First-principles data

When BaIr (P63/mmc) is calculated with r²SCAN+rVV10, the magnetization is 0.14 T and the spin polarization at E_F is -26 %.
When monoclinic V₃Mo₃Ru (P2₁/m) is calculated with r²SCAN, the volume-specific absorption cross-section σ_abs/V of a small sphere in H₂O (400–700 nm) is 8.8 μm²/μm³ and the volume-specific absorption cross-section σ_abs/V of a small sphere in H₂O (700–1350 nm) is 3.3 μm²/μm³.
When trigonal CsYSeS (P3̄m1) is calculated with r²SCAN+rVV10, the nearest-neighbour Y–S distance is 2.79 Å, the nearest-neighbour Y–Se distance is 2.87 Å and the nearest-neighbour Cs–S distance is 3.47 Å.
When monoclinic NiInZrS₃ (P2₁/m) is calculated with r²SCAN, the modulus of the indium nuclear quadrupole coupling e²Qq/h is 40.4 MHz, the highest-frequency In NQR line is 6.28 MHz, the electric field gradient (EFG) V_zz at zirconium nuclei is -2.04 ×10²¹ V/m², the EFG asymmetry parameter η at the Zr site is 0.75, the modulus of the zirconium nuclear quadrupole coupling e²Qq/h is 8.66 MHz and the highest-frequency Zr NQR line is 2.39 MHz.